## α-cristobalite SiO2(101) with 4.9 single silanols per nm², C atom (in C2H5OSb; bonded to 3 H and C) of the adsorbed product of the step O-Sb(OEt)2* + H → O-Sb(OEt)* + EtOH (earlier: Sb(OEt)3 binds at O-H and loses OEt as EtOH), coverage 0.61 per nm²
PBEsol ΔSCF on r2SCAN+rVV10 geometries results
remark: its lab check passed, but had no case like this; the product may have lower forms; less sure, as electrons probably drifted into a level that the hole pulls down
BE(C 1s) relative to E$_{vac}$ of the surface prior to adsorption (single-line experimental calibration): 290.01 eV

## GaSe 4-layer slab, AbbA/BccB/CaaC/AccA stacking, stacking listed bottom to top, anions in uppercase
rev-vdW-DF2 with spin-orbit coupling results
remark: not checked against measurements
E$_{VBM}$ − E$_{vac}$ (top-side vacuum, k at 0.11 of Γ→K): -5.425 eV
layer 1 contribution to the VBM (layers counted from the bottom): 14 %
layer 2 contribution to the VBM (layers counted from the bottom): 35 %
layer 3 contribution to the VBM (layers counted from the bottom): 36 %
layer 4 contribution to the VBM (layers counted from the bottom): 15 %
vacuum-aligned CBM at the Gamma point (top-side vacuum reference): -4.416 eV

## HF* → F* + H* on F-precovered Ru(0001) (11.8 F atoms/nm²), simulation cell of 1.02 nm² in the surface plane
RPBE//rev-vdW-DF2 results
remark: an adsorbed state may be short-lived
forward activation barrier from the adsorbed reactant: 1.78 eV

## pristine (110) facet of Ta, ordered monolayer of the carboxylic acid C12H22O2 (R-COOH → RCOO* + ½ H2, R = undec-10-enyl), packing density 3.72 molecules/nm², 2 per supercell
r2SCAN+rVV10 on rev-vdW-DF2 geometries results
remark: not checked against measurements; a carboxylate has bent over, and binds through its carbon too
reaction energy per molecule relative to the uncoated surface and gas-phase molecules (negative = favorable): -4.71 eV

## gas-phase reaction NbHF$_4$ + H$_2$ → NbH$_2$F$_3$ + HF
transition-state theory with Eckart tunneling on r2SCAN-D4//ωB97X-D3(BJ) results
remark: the same calculation in ωB97M-V missed its lab check on rates
decadic logarithm of the reaction rate constant in cm³ per molecule per second at 100 °C in the high-pressure limit: -33.0
decadic logarithm of the reaction rate constant in cm³ per molecule per second at 200 °C in the high-pressure limit: -28.0
decadic logarithm of the reaction rate constant in cm³ per molecule per second at 300 °C in the high-pressure limit: -25.0
decadic logarithm of the reaction rate constant in cm³ per molecule per second at 400 °C in the high-pressure limit: -23.0

## cleavage of the Si-N bond in Si(NH$_2$)$_2$(OH)-NHSiH$_3$ (a Si3N4 model cluster) by aqueous F⁻, plus 6 explicit H2O, etchant conc. 1 M, proceeding associatively
PBE0-D3(BJ)/SMD//B3LYP-D4 results
remark: this method missed its lab check; the change with temperature is unreliable; ωB97M-V's Si-N barriers are far below those from measured etch rates
log10 k (Eyring, per bond, k in s⁻¹, 80 °C, 1 M etchant): 4.3

## corundum (Al$_2$O$_3$), substitutional Pt on the Al site, spin-polarized, total moment 0 μB at charge state +1 and 1 μB at charge state 0
HSE06 + one-dimensional multiphonon theory results
remark: such values missed their lab check badly, and real capture can be far faster
direct multiphonon hole capture cross-section at 300 K, charge state 0: 2e-24 cm²
direct multiphonon hole capture cross-section at 450 K, charge state 0: 9.9e-24 cm²
direct multiphonon hole capture coefficient at 300 K for the defect in charge state 0: 1.6e-17 cm³/s
E$_a$ of the hole-capture cross-section σ$_p$(T) around 300 K (initial charge state q = 0): 0.07 eV

## amorphous Ga$_2$O$_3$ (a-Ga$_2$O$_3$), O atom (bonded to 3 Ga at 1.86 to 1.94 Å), melt-quench model no. 8, without defects
HSE06 on r2SCAN geometries results
remark: such values missed their lab check; a learned potential made the glass
electric quadrupole coupling constant C_Q of the O-17 nucleus: 6.87 MHz

## hexagonal GeO$_2$, substitutional F on the O site next to H at an interstitial site, charge 0, C1 symmetry, local vibrational mode: the 2nd highest of 3, mainly a stretch of Ge-F, in a phonon gap
HSE06 at r2SCAN's lattice results
remark: its lab check passed, but had no case like this
harmonic frequency ω: 688 cm^-1

## m-ZrO$_2$, substitutional Mg on the Zr site, spin-polarized, total moment 0 μB at charge state 0 and 1 μB at charge state -1
DD-r2SCAN results
remark: one charge is never the lowest (negative U); one vibration describes it poorly; such values missed their lab check
effective vibrational energy ħΩ of the charge 0 state along the 0/-1 configuration coordinate: 91 meV
Huang–Rhys factor in charge state -1, starting from the geometry of charge state 0: 110
effective vibrational energy ħΩ of the charge -1 state along the 0/-1 configuration coordinate: 37 meV

## interstitial H in amorphous In-Si-Zn oxide (In:Si:Zn = 3:1:2), 145-atom sample no. 5
HISS + transition-state theory with r2SCAN prefactors results
remark: a learned potential made the glass; the activation energy is too high, to judge by measurements on In-Ga-Zn oxides
log10 diffusion coefficient (cm²/s) of the defect with charge +1 at T = 100 °C: -17.7
log10 diffusion coefficient (cm²/s) of the defect with charge +1 at T = 200 °C: -14.2
log10 diffusion coefficient (cm²/s) of the defect with charge +1 at T = 300 °C: -11.9
log10 diffusion coefficient (cm²/s) of the defect with charge +1 at T = 400 °C: -10.3

## dissociation of adsorbed MoOF$_4$ into adsorbed MoOF$_3$ and F on Al-precovered Mo(110) (14.3 Al atoms per nm²), simulation cell of 1.12 nm² in the surface plane
harmonic transition-state theory on r2SCAN+rVV10//rev-vdW-DF2 results
remark: the same calculation in rev-vdW-DF2 missed its lab check on clean surfaces' barriers; an adsorbed state may be short-lived; it may split as it lands; may be too fast, as any rise to the separated fragments isn't counted
base-10 logarithm of the forward reaction rate constant in s⁻¹ at 200 °C: 7.3
base-10 logarithm of the forward reaction rate constant in s⁻¹ at 300 °C: 8.3
base-10 logarithm of the forward reaction rate constant in s⁻¹ at 400 °C: 9.0

## hexagonal Ta$_5$N$_6$ (#193), Sb at an interstitial site
RPBE on r2SCAN geometries results
remark: not checked against measurements; it pushes an atom of Ta off its site
heat of solution of Sb from bulk antimony: 7.09 eV

## HfO$_2$ layer on the (001) surface of silicon, O atom (bonded to 3 Hf at 1.95 to 2.78 Å; 2.6 Å from the defect's centre; 7.2 Å into the amorphous HfO2 from the interface) at an O vacancy (charge +2; 5.3 Å into the amorphous HfO2 from the interface) in a stack
HSE06 results
remark: one small model of the interface; includes a wider rearrangement of the stack; atoms move off their sites; the defect has rebonded away from its first site
O IAO charge (ground state): -0.72 e

## gas-phase reaction HfCp2Cl2 + SiH(OSiH3)3 → HfHCpCl2 + Si(OSiH3)3(cyclo[CHCHCHCHCH]), second reactant: a molecular model of a hydride; surface modeled: silica
transition-state theory with Eckart tunneling on r2SCAN-D4//ωB97X-D3(BJ) results
remark: not checked against measurements
decadic logarithm of the reaction rate constant in cm³ per molecule per second at 100 °C in the high-pressure limit: -38.6
decadic logarithm of the reaction rate constant in cm³ per molecule per second at 200 °C in the high-pressure limit: -34.0
decadic logarithm of the reaction rate constant in cm³ per molecule per second at 300 °C in the high-pressure limit: -31.0
decadic logarithm of the reaction rate constant in cm³ per molecule per second at 400 °C in the high-pressure limit: -28.8

## cubic Y$_2$O$_3$, substitutional Ge on the Y site next to substitutional N on the O site, charge -2, on the Y site with 6 O at 2.28 Å, atom: Ge with 1 N at 1.86 Å and 2 O at 2.23 to 2.40 Å, part of the defect
r2SCAN results
net Bader charge on Ge in the ground state: 1.12 e

## Sr-doped rutile TiO$_2$ with 1 Sr replacing Ti and 1 O vacancy per 12 formula units, lowest-energy configuration found, relaxed to zero stress, space group P1, ideal rutile axes with a ≤ b, single domain at 0 K and constant strain
PBEsol results
remark: the same calculation in r2SCAN+rVV10 missed its lab check; the rutile cell is probably only metastable; the rutile cell is partly reconstructed; the rutile cell can't hold a distortion that may lower it; the cell is polar, so this may be a frozen ferroelectric's response; undoped rutile TiO2 comes out much too soft
b-axis large-signal dielectric constant κ for a ±1 MV/cm field swing: 67.5
induced polarisation along the b axis at 1 MV/cm, in the stiffer sense: 5.75 μC/cm²
energy storage density at 1 MV/cm along b, in the stiffer direction: 2.85 J/cm³
field-induced polarization at 1 MV/cm along b in the softer sense: 6.03 μC/cm²
volumetric capacitive energy density at 1 MV cm⁻¹ along b, for the field sign giving the larger induced polarization: 3.02 J/cm³

## non-crystalline In-Ga oxide of metal composition In:Ga = 1:1, In atom (neighbours O at 2.09, 2.12, 2.19 and 2.21 Å; H at 1.86 Å; nearest metal In at 3.33 Å; 1.86 Å from the defect) at an O vacancy holding one H (charge -1; as H on metal; the missing O was bonded to 4 In; nearest metals In at 2.0 Å, In at 2.1 Å, In at 2.3 Å, In at 2.4 Å and In at 3.8 Å)
LAK on r2SCAN geometries results
remark: such values missed their lab check, which had only other elements; a learned potential made the glass; it may ionize in a larger cell; metals trap two of the electrons, and in HSE06 such forms are almost never as stable as charge +1
¹¹⁵In quadrupole coupling C_Q (eQV_zz/h): 182 MHz
η (EFG): 0.37

## N occupying the oxygen site in amorphous 1:1:2 In-Ga-Zn oxide, O site with Zn–O bonds of 1.98 and 2.13 Å and In–O bonds of 2.11 and 2.21 Å before substitution
HSE06 results
remark: a learned potential made the glass; not checked against measurements, and a related check on crystals missed; one site in one model
incorporation energy of ½N$_2$ into the O vacancy (initial charge +2, final charge -1, Fermi energy at the CBM, negative if exothermic): -0.21 eV

## gaseous GeMe2(OMe)2, name: dimethoxydimethylgermane
binary-encounter-Bethe (BEB) theory on G0W0 levels//ωB97X-D3(BJ) results
remark: not checked against measurements
electron-impact total ionization cross section (TICS) at 100 eV: 18.9 Å²
electron-impact total ionization cross section (TICS) at 200 eV: 15.1 Å²
electron-impact total ionization cross section (TICS) at 500 eV: 8.94 Å²
electron-impact total ionization cross section (TICS) at 1000 eV: 5.43 Å²

## WSi2 (I4/mmm), Y migration by the vacancy mechanism, on W's site, paired with a vacancy of W
r2SCAN results
remark: not checked against measurements; an upper bound; activation energies built on it missed their lab check
in-plane migration barrier, (001) plane: 6.14 eV
upper bound on the 3D migration barrier: 9.42 eV
E$_{saddle}$,max (solute hops) − E$_{min}$ (solute–vacancy pair): 5.82 eV

## reaction RhCp(CO)2* → RhCp(CO)* + CO* on Rh(211) precovered with 7.9 NH per nm², simulation cell of 1.78 nm² in the surface plane
rev-vdW-DF2 results
remark: this method missed its lab check on clean surfaces' barriers; the barrier may be too high, as the path starts above the reactants' lowest state
transition-state energy relative to the gas-phase reactant: -1.96 eV
transition-state energy relative to that on the clean surface, both referenced to the gas phase: 2.66 eV

## additional B atom in a-Ru$_{50}$Ta$_{50}$, in one cell, at the highest saddle of the easiest endless path, with nearby atoms Ru 2.05, Ru 2.07, Ta 2.21, Ta 2.22, Ru 2.50, Ta 2.51, Ta 2.70 Å away, without zero-point energy
PBEsol on rescaled r2SCAN geometries results
remark: not checked against measurements; one hop may have a higher saddle; an unconverged hop may be higher; a learned potential made the glass
E$_a$ for permeation per atom, referenced to α-rhombohedral B: 0.67 eV
activation energy for diffusion Q$_d$: 2.01 eV

## amorphous Si$_3$N$_4$ substrate covered with NH$_2$ at 4.3 per nm² and NH at 4.3 per nm², etch step (*N)2Si(OH)2 + H2O(g) → (*N)Si(OH)3 + *NH (H2O breaking the Si-N back bond, with a neighbouring group of the surface as the proton's relay; once the site has reacted with 1 H2O), Si center, neighbors before reaction O (1.65 Å), O (1.66 Å), N (1.74 Å) and N (1.74 Å), scission of the 1.74 Å bond, 1.16 nm² cell
HSE06-D3(BJ)//r2SCAN+rVV10 results
remark: not checked against measurements; its edge-sharing tetrahedra may be unusually reactive; one patch of a glass that a learned potential made; one site of one small amorphous model; the surface is metastable, as it has a lower form
reaction energy ΔE$_r$ (product relative to isolated reactants): -0.94 eV